{"formula": "SnWO5", "sg": "I4mm", "xc": "DFT (PBEsol)", "formation energy per atom [eV atom⁻¹]": -1.75}
{"formula": "KNaTiO3", "sg": "C2/c", "case": "uniaxially strained by -3% along [010]", "xc": "DFT (PBEsol)", "remark": "doubtful", "hole effective mass m_h* harmonically averaged over directions [mₑ]": 2.268}
{"formula": "wurtzite CdO", "sg": "P63mc", "xc": "DFT (PBE)", "remark": "doubtful", "Hill-averaged shear modulus G_H [GPa]": 17.91, "Hill-averaged Young's modulus [GPa]": 50.42, "C11 [GPa]": 121.7, "C12 [GPa]": 86.22, "C13 [GPa]": 76.56, "C33 [GPa]": 103.1}
{"formula": "Co9HgTlPb", "sg": "I4mm", "xc": "DFT (PBE)", "max. atomic spin moment m_s [Bohr magnetons]": 1.770}
{"formula": "NbMo", "sg": "Cmm2", "case": "-0.5% (001) biaxial strain", "xc": "PET-OMAD-S (machine-learned potential)", "atomic volume [Å³/atom]": 16.3}
{"formula": "MnCu3N", "sg": "P4/mmm", "xc": "SevenNet-l3i5 (machine-learned potential)", "remark": "not the ground state", "Hill-averaged shear modulus G_H [GPa]": 44.00, "Hill-averaged Young's modulus [GPa]": 122.3, "C11 [GPa]": 281.5, "C12 [GPa]": 100.5, "C13 [GPa]": 128.7, "C33 [GPa]": 422.7}
{"formula": "HgSiO3", "sg": "C2/m", "xc": "DFT (PBE)", "formation energy per atom [eV atom⁻¹]": -1.50}
{"formula": "ScNbH2", "sg": "Pmmm", "xc": "DFT (PBE)", "lattice parameter a [angstrom]": 3.069, "cell parameter along the b axis [angstrom]": 3.089, "c-axis lattice parameter [angstrom]": 4.916, "calculated density [g/cm³]": 4.984, "nearest-neighbor distance averaged over all atoms [angstrom]": 1.949}